| compound | symmetry | case | theory | lattice constant a [Å] | lattice constant b [Å] | lattice constant c [Å] | density [g/cm³] | mean distance to the nearest neighbour [Å] | shortest distance from Mn to its first shell of neighbours [Å] |
|---|---|---|---|---|---|---|---|---|---|
| B₂Mn₅ | C2/c, No. 15 | uniaxial strain ε = +1% along [010] | DFT (PBEsol) | 11.20 | 4.416 | 5.205 | 7.709 | 2.036 | 2.011 |